With HSE06-D3//r²SCAN+rVV10, we obtain for N2 adsorption on chlorinated monoclinic HfO2(-111) bearing 2.3 μ1-Cl and 6.9 μ2-Cl per nm² (undissociated, 0.76 molecules/nm²) (remark: not checked against measurements) a ΔE_ads (negative means binding) of -0.15 eV.
With r2SCAN, we obtain for C on O's site next to Mg on Ga's site in β-Ga2O3 (C2/m) (in its lowest form at each charge) (remark: the pair may not be bound; not checked against measurements) a trace of the relaxation volume tensor for q = -1, EF at the VBM of 9.1 Å3, a defect relaxation volume in charge state -1 at EF = E_CBM of 1.9 Å3, a slope of defect formation energy vs. (001) biaxial tensile strain, charge state -1, Fermi level at VBM of -308 meV/% and a ∂E_form/∂ε for [100] uniaxial loading with free lateral relaxation, tensile strain positive, charge -1, Fermi energy at the VBM of -138 meV/%.
With HSE06 + Boltzmann transport with a constant mean free path, we obtain for PbCuY (P63mc, No. 186) (r²SCAN geometry) (remark: the same calculation in r2SCAN missed its lab check; the mean Hall coefficient's sign depends on the scattering that is assumed; so anisotropic that a polycrystal's value can lie far from the mean) an ordinary Hall effect (OHE) coefficient in a weak a-axis magnetic field at 295 K (negative for electrons) of -31.2 ×10⁻¹⁰ m³/C, a low-field ordinary Hall coefficient RH at 295 K for B ∥ c of 3.52 ×10⁻¹⁰ m³/C and a low-field ordinary Hall constant at 295 K, averaged over field directions (positive if hole-like) of -19.6 ×10⁻¹⁰ m³/C.
Calculations on the isolated neutral Br–Pt diatomic system (Φ = V/VC, with VC the bare-nucleus Coulomb repulsion, lowest electronic state found) with scalar-relativistic r²SCAN (remark: not checked against measurements; lacks spin-orbit coupling, which matters here) yield a φ(r = 1.8 Å) of 3.4e-05, a φ(r = 2 Å) of -0.000125 and a φ(r = 2.2 Å) of -0.000184.
With optB88-vdW//r²SCAN+rVV10, we obtain for the reaction Zr(NMe2)4 → Zr(NMe2)3* + NMe2* (with further changes of bonds; Zr(NMe2)4 = tetrakis(dimethylamido)zirconium) on hydroxylated (-111) surface of monoclinic ZrO2, with 4.5 bridging OH groups per nm² (lateral cell area: 1.33 nm²) (remark: not checked against measurements; other bonds change too) a ΔE_rxn (separated reactants → adsorbed products) of -4.00 eV.
Calculations on an O atom (bonded to 1 Ga and 3 Zn; 3.32 Å from the defect) at an O vacancy (charge +2; the missing O was bonded to 2 Ga and 2 Zn; nearest metals Zn at 1.6 Å, Zn at 2.1 Å, Ga at 2.4 Å, Ga at 2.9 Å and Zn at 3.1 Å) in amorphous gallium zinc oxide with an atomic Ga:Zn ratio of 1:2 with HSE06 on r²SCAN geometries (remark: such values missed their lab check; a learned potential made the glass; includes a lasting rearrangement of the glass) yield a ¹⁷O quadrupolar coupling constant C_Q of 2.47 MHz.
Calculations on the gas-phase reaction SeCl(NHtBu) → SeCl + NHtBu with r²SCAN-D4//PBE0-D3(BJ) (remark: not checked against measurements) yield a BDE_298 of 238.6 kJ mol⁻¹.
Calculations on AlCl3 adsorbed on a full inhibitor layer of aniline (bound by aniline → C6H6N* + ½ H2; 2.0 per nm²) on bare W(110) (1.48 nm² cell) with rev-vdW-DF2//r²SCAN+rVV10 (remark: not checked against measurements) yield a molecular adsorption energy (negative if bound) of -2.51 eV.
Calculations on Ti on Al's site in zinc-blende AlP (F-43m) (charge +1, no free-carrier scattering, 1e20 defects/cm³) with HSE06 (partly with r²SCAN force constants) + T-matrix and Boltzmann transport (remark: the same calculation in r2SCAN missed its lab check on dopants that give free carriers; the defect's scattering is probably a little low) yield an average inverse relaxation time for phonon-defect scattering at 1 THz (force-constant change ΔK only) of 0.15 ns⁻¹, an average inverse relaxation time for phonon-defect scattering at 1.5 THz (force-constant change ΔK only) of 0.83 ns⁻¹, an average inverse relaxation time for phonon-defect scattering at 2 THz (force-constant change ΔK only) of 2.9 ns⁻¹, an average inverse relaxation time for phonon-defect scattering at 3 THz (force-constant change ΔK only) of 19 ns⁻¹, an average inverse relaxation time for phonon-defect scattering at 4 THz (force-constant change ΔK only) of 55 ns⁻¹ and an average inverse relaxation time for phonon-defect scattering at 6 THz (force-constant change ΔK only) of 48 ns⁻¹.
Calculations on a free-standing (110) slab of tetragonal (P42/nmc) Hf0.5Zr0.5O2 with 6 cation layers (indexed on a 3.6 × 3.6 × 5.2 Å cell, Hf and Zr in alternate planes, in-plane lattice relaxed, with areas as cut, bare) with r²SCAN+rVV10 (remark: not checked against measurements) yield an avg. cation Bader charge, cation layer no. 1 from surface, avg. of both faces of 2.60 e, an avg. cation Bader charge, cation layer no. 2 from surface, avg. of both faces of 2.67 e and an avg. cation Bader charge, cation layer no. 3 from surface, avg. of both faces of 2.68 e.
Calculations on the gas-phase reaction Ta(O)Et3 → Ta(O)HEt2 + C2H4 with transition-state theory on ωB97M-V (remark: not checked against measurements; the saddle lies below the separated products) yield a log10(k∞/s⁻¹) at 200 °C of -2.1, a log10(k∞/s⁻¹) at 300 °C of 0.3 and a log10(k∞/s⁻¹) at 400 °C of 2.0.
With LAK with a full core hole on r²SCAN geometries, we obtain for an O atom (neighbours Zn at 1.93 Å (which has 4 O), Zn at 1.94 Å (4 O), In at 2.01 Å (5 O), Zn at 2.16 Å (5 O)) in amorphous multicomponent oxide with In, Ga and Zn cations in a mole ratio of 4:1:1 (quenched sample no. 1, free of defects, convolved with a 1 eV broadening function, energies calibrated on the observed peak of ZnO) (remark: not checked against measurements; a learned potential made the glass) a σ_peak (O K-edge absorption, 1st of 4 peaks) of 0.96 Mb, an absolute height of the 2nd of 4 peaks in the oxygen K-edge absorption spectrum of 0.73 Mb, an oxygen K-edge X-ray absorption cross section at peak 3 of 4 of 0.68 Mb and an oxygen K-edge X-ray absorption cross section at peak 4 of 4 of 0.48 Mb.
Calculations on P21/c ZrO2 with 12.5% of the cations replaced by Sm, charge-balanced by O vacancies at 3.12% site concentration (fully relaxed Zr28Sm4O62 supercell, one special quasi-random structure) with r²SCAN+rVV10 yield a density (ρ) of 5.979 g/cm^3 and an effective frequency of the polar lattice vibrations of 332 cm⁻¹.
With r2SCAN, we obtain for a Ga atom (neighbours O at 1.86, 1.86 and 1.88 Å; nearest metal Ga at 2.76 Å; 1.92 Å from the defect) with the most spin in its sphere at an O vacancy (charge +1; the missing O was bonded to 4 Ga; nearest metals Ga at 1.9 Å, Ga at 2.3 Å, Ga at 2.3 Å, Ga at 2.4 Å and Ga at 3.2 Å) in amorphous indium gallium oxide with an atomic In:Ga ratio of 1:2 (remark: not checked against measurements; a learned potential made the glass; this method's Ga and In couplings were 30 to 70% too small in two measured radicals; the isotropic part lacks core polarization; this form is never the stable one in HSE06) an a_iso for ⁶⁹Ga of 2030 MHz, a ⁶⁹Ga principal HFCC (smallest in magnitude) of 1951 MHz, a principal value of A(⁶⁹Ga) with the second-largest magnitude of 1952 MHz and a largest-magnitude principal value of the ⁶⁹Ga hyperfine tensor of 2187 MHz.
With PBEsol on HSE06 geometries, we obtain for Al on Si's site next to Au on Si's site in diamond cubic Si (Fd-3m) (charge +1, spin 1/2, about Cs symmetry, nucleus: Au with 3 Si at 2.42 to 2.45 Å and 1 Al at 2.56 Å, part of the defect, 2.42 Å from the atom with the most spin) a site spin magnetisation (Voronoi-cell integration) of 0.113 electrons.
With ωB97M-V//PBE0-D3(BJ), we obtain for the gas-phase reaction SiCl → Si + Cl a BDE_298 of 434.1 kJ mol⁻¹, a G(products) − G(reactants) at 298 K and 1 bar of 406 kJ mol⁻¹, a G(products) − G(reactants) at 500 K and 1 bar of 386 kJ mol⁻¹ and a G(products) − G(reactants) at 700 K and 1 bar of 366 kJ mol⁻¹.
Calculations on [Si(H2SiO4)(OH)3]- in aqueous media (tetrahedral, singlet, ligand bound by 1 O, protonated at O ×2; ligand, in any protonation state: silicate) with ωB97M-V/SMD//B3LYP-D4 with no outer waters yield an E_HOMO of -9.981 eV, an orbital energy of the possibly diffuse LUMO of 0.632 eV, an implicit-solvent free energy of solvation of -311.5 kJ mol⁻¹ and a total dipole moment (COM origin) of 4.65 D.
With scalar-relativistic CCSD(T), we obtain for an isolated pair of neutral Rh and Ba atoms (lowest electronic state found, classical scattering by the repulsive part of the potential, by centre-of-mass energy) (remark: not checked against measurements; less sure, as one determinant describes the pair poorly) a momentum-transport cross section for collisions at 100 eV of 5.17 Å², a momentum-transport cross section for collisions at 300 eV of 3.49 Å² and a momentum-transport cross section for collisions at 1000 eV of 2.02 Å².
With RPBE//r²SCAN+rVV10, we obtain for the reaction Zn(OCH3)* + Cl* + CH3OH(g) → Zn(OCH3)2* + HCl(g) at a top Zn atom (originally bonded to 4 Cl) on ZnCl2(100) (δ polymorph) (lateral cell area of 1.82 nm²) (remark: not checked against measurements) an energy change on ligand uptake of 0.70 eV.
With scalar-relativistic MP2, we obtain for the isolated neutral Na–Kr diatomic system (lowest state found, head-on (180° c.m. scattering), c.m. energies) (remark: not checked against measurements) a distance of closest approach r0 at E = 1000 eV of 0.4672 Å and a distance of closest approach r0 at E = 3000 eV of 0.3059 Å.
With r²SCAN-D4//ωB97X-D3(BJ), we obtain for the gas-phase dissociative ionization e⁻ + ZnCl2(OMe2) → ZnCl(OMe2)⁺ + Cl + 2 e⁻ (remark: not checked against measurements) a thermodynamic threshold energy at 0 K of 11.00 eV.
Calculations on the reaction MoCl5 → MoCl4* + Cl* at a full inhibitor layer of acetylacetone (enol) (bound by Hacac + OH* → C5H7O2* + H2O; 2.8 per nm²) on wurtzite CoO(0001) with 5.7 bridging OH per nm² (a model of native cobalt oxide) (surface cell area 1.40 nm², p = 10 Pa) with transition-state theory on HSE06-D3(BJ)//r²SCAN+rVV10 (remark: not checked against measurements; a higher saddle may lie on the way; from a constrained structure, not a true saddle; its electronic state is in doubt; with estimated vibrations) yield an Arrhenius activation energy of the reaction from the adsorbed state at 400 °C of 1.50 eV, a log10 of the rate constant from the adsorbed state in s⁻¹ at 400 °C of 2.0 and a log10 of the forward rate per site in s⁻¹ at 400 °C, ignoring the reverse reaction of 2.0.
With ωB97X-D3(BJ), we obtain for gaseous AlH2(iPr)⁺ (doublet, cation of: dihydrido(isopropyl)aluminium) a Hirshfeld partial charge on aluminum of 0.67 e, a q_Hirshfeld of each terminal H on the central Al of -0.10 e, a Hirshfeld partial charge of the i-Pr group of 0.52 e, an Al Hirshfeld spin population of 0.16, a Hirshfeld spin population of each monatomic H ligand on the central Al of 0.02 and a Hirshfeld spin population on the isopropyl ligand of 0.80.
Calculations on S at the Mo(110)/β-Si3N4(0001) coincidence interface (one solute atom per 1.05 nm², with Si3N4 strained 3.6% and 1.5% to fit a 15:2 surface-cell match at 19.5° rotation) with PBEsol (remark: the same calculation in r2SCAN missed its lab check; an idealized interface, with no sites tried inside the Si3N4; the fracture surfaces are metastable) yield a ΔW_sep per solute atom (Rice-Wang), solute on the Mo fracture surface, negative for embrittlement of -1.92 eV.